HI adsorbed on the clean, buckled-dimer Si(100)-p(2×2) surface (coverage 0.85 per nm², reacted: split into I (on Si) and H (on Si), 1 I-H bond opened) was studied in r²SCAN+rVV10 (remark: this method missed its lab check; other products may be lower), where its reactive adsorption energy E_ads vs. gas-phase adsorbate (more negative = stronger binding) equals -3.05 eV.